First-principles data

1. C8H8Cd2N16 (No. 14): r²SCAN+rVV10 first-neighbor distance r(N–H) 1.01 angstrom, first-neighbor distance r(C–H) 1.08 angstrom, NN N–N separation 1.27 angstrom, first-neighbor distance r(C–N) 1.32 angstrom, first-neighbor distance r(Cd–N) 2.30 angstrom
2. Ca2MnN3 (No. 2): HSE06 theoretical energy band gap 1.7 eV
3. C7H8ClNO6 (No. 2): r²SCAN+rVV10 modulus of rigidity (G) 6.9 GPa, E-modulus 18.3 GPa, Poisson's ratio σ 0.32, density 1.83 g/cm³, hydrostatic bulk modulus 15.1 GPa, universal anisotropy index (5G_V/GR + KV/KR − 6) 3.8
4. CuErS2 (No. 62): HSE06 (remark: 4f levels left out) theoretical energy band gap 2.6 eV
5. NbO4V (No. 109): r²SCAN+U energy above the convex hull 5 meV atom⁻¹, density 5.19 g/cm³
6. Ca6Sn2NCl (Fm-3m): r²SCAN+rVV10 number of electrons in occupied 5s states per Sn atom 1.7, barycentre of the filled part of the Sn 5s band referenced to the valence band edge Ev -6.81 eV, number of electrons in occupied 5p states per Sn atom 4.5, barycentre of the filled part of the Sn 5p band referenced to the valence band edge Ev -1.49 eV, number of electrons in occupied 2p states per N atom 4.9, barycentre of the filled part of the N 2p band referenced to the valence band edge Ev -3.27 eV
7. CuNa5O2Te (No. 123): r²SCAN theoretical minimum direct band gap with spin-orbit coupling 1.98 eV
8. RhZnGe (I4/mmm): r²SCAN Bader volume averaged over Rh sites 16.7 Å^3, Bader volume averaged over Zn sites 12.6 Å^3, Bader volume averaged over Ge sites 15.4 Å^3